DFT results

| Compound | Space group | Method | Result |
|---|---|---|---|
| MnIn7V8O32 | P-1 | HSE06 | density 4.58 g/cm³; energy above competing phases 5 meV/atom |
| Ba2W2N5(111) surface | C2/m | r2SCAN | surface energy 0.7 J/m² |